Calculated properties

Q: What does transition-state theory on RPBE//r2SCAN+rVV10 give for the reaction O-AlMe(OiPr)* + OH → O-Al(OH)(OiPr)* + Me (ligand's substitution by a radical; following O-H* + AlMe2(OiPr) → O-AlMe(OiPr)* + CH4; the grafted Al is bonded to one O and one OH of the surface) on hydroxylated (101) surface of α-cristobalite SiO₂, 4.9 OH nm⁻², all single silanols (1.63 nm² slab cell) (remark: not checked against measurements; a barrierless path may exist; an electron probably moves on adsorption; the saddle may be that of another motion; the surface has already gained unpaired spins)?
A: The log10 of the rate constant of crossing the barrier in s⁻¹ (from the adsorbed state, 100 °C) is 5.3, the log10 of the rate constant of crossing the barrier in s⁻¹ (from the adsorbed state, 200 °C) is 6.8, the log10 of the rate constant of crossing the barrier in s⁻¹ (from the adsorbed state, 300 °C) is 7.8 and the log10 of the rate constant of crossing the barrier in s⁻¹ (from the adsorbed state, 400 °C) is 8.6.